First-principles data

At the ωB97M-V/SMD//B3LYP-D4 level, the third transition state of the Zr-O bond rupture mechanism in the wet etching of ZrO2 by aqueous HF2⁻ (cluster model Zr(OH)3-OZr(OH)3) (1 further explicit water, etchant at 1 mol/L, a path on which the metal first binds the new group; at this point: H transfer) shows a Zr-O WBO (bond to leaving group) of 0.38, an IAO charge on the central Zr atom of 1.80 e and an IAO charge on the leaving O of -0.86 e.
At the r²SCAN+rVV10 level, planar-constrained hexagonal h-GaN with 16.7% of the cations replaced by Ca and 16.7% by Ti (pinned to the wurtzite polymorph's (0001) surface mesh, biaxial in-plane strain of +2%, cation disorder from a single Ga32Ca8Ti8N48 SQS) shows an effective coordination number of gallium of 3.4, an average length of bonds to Ga of 1.922 angstrom, an effective coordination number of calcium of 4.6, an average length of bonds to Ca of 2.246 angstrom, an effective coordination number of titanium of 3.8 and an average length of bonds to Ti of 1.938 angstrom.